{"formula": "fergusonite YTaO4", "sg": "C2/c", "case": "W atom occupying a Ta lattice site", "xc": "r2SCAN with HSE06 band edges", "remark": "further charges may be stable", "emission width at 300 K (hole capture at charge 0) [eV]": 0.69}